First-principles data

r²SCAN run on HfZrGe2O8 [C2/m] finished: calculated band gap = 1.9 eV
PBEsol run on VReSe4, 2D form finished: calculated band gap = 1.1 eV
PBE+D3(BJ) run on LiBSeTe [Pmm2] finished: calculated band gap = 0.0 eV
LAK run on orthorhombic TaRuSi [Ima2, no. 46], +1% biaxial strain parallel to (001) finished: calculated band gap = 0.0 eV; vs expt.: unstrained TaRuSi (oI36, Ima2): band gap = 0 eV (a metal, no gap)